Calculated properties

1. α-cristobalite SiO2(101) with 4.9 single silanols per nm², reaction O-H* + VOCl3 → O-VCl3(OH)* (addition across a double bond), 1.63 nm² cell: ωB97M-V//r2SCAN+rVV10 (remark: not checked against measurements) ΔE_ads before reaction (negative if bound) -0.48 eV, reaction energy ΔE, separated reactants → product 0.18 eV